Computed values

| compound | case | theory | mean mercury–amine nitrogen bond length [Å] | H-bond count with outer waters (solute as donor) | number of H-bonds accepted by the solute from the outer waters |
|---|---|---|---|---|---|
| [Hg(C2H8N2)2]²⁺ complex in water | roughly tetrahedral, singlet, ligand bound by 4 amine N; ligand, in any protonation state: ethylenediamine | B3LYP-D4/C-PCM with 12 explicit outer waters | 2.323 | 6 | 0.00 |